First-principles data

Task: estimate the r2SCAN result for tetragonal Li₂BaSiO₄ (No. 121).
Answer: mass density 4.09 g/cc, energy relative to the most stable decomposition products 51 meV per atom and cohesive energy per atom 5.47 eV per atom